AM05 run on tetragonal PbCu2S2 [No. 139] finished: bulk modulus = 79 GPa
PET-OMAD-S (machine-learned potential) run on RbCd2AsS [I-4m2] finished: volume = 31 Å³ per atom
SevenNet-0 (machine-learned potential) run on trigonal BaSiCO [No. 156] finished: elastic constant C11 = 133.6 GPa, elastic constant C12 = 43.06 GPa, elastic constant C13 = 69.56 GPa, elastic constant C33 = 201.9 GPa, elastic constant C44 = -85.72 GPa
optB88-vdW run on rhombohedral ZrNb3C4 [No. 166] finished: density of states within about 0.2 eV of the Fermi level = 0.325 states/eV per atom
PBEsol run on tetragonal HfWO4 [No. 123], +3% (110) biaxial strain finished: lattice constant a = 3.554 Å, lattice constant c = 5.003 Å, density = 11.22 g/cm³, mean distance to the nearest neighbour = 2.155 Å, shortest distance from W to its first shell of neighbours = 2.146 Å, longest distance from W to its first shell of neighbours = 2.146 Å
PBEsol run on orthorhombic KHg2 [No. 74], uniaxial [100] strain of -1.2% finished: density of states within about 0.2 eV of the Fermi level = 0.509 states/eV per atom
LDA run on hexagonal InC6 [No. 191] finished: density of states within about 0.2 eV of the Fermi level = 0.249 states/eV per atom
PBE run on orthorhombic TlInAsBr [No. 69] finished: density = 6.348 g/cm³, mean distance to the nearest neighbour = 2.902 Å, lattice constant a = 7.231 Å, lattice constant b = 11.19 Å, lattice constant c = 12.26 Å, mean distance from the Br site to its 2 nearest neighbours = 2.825 Å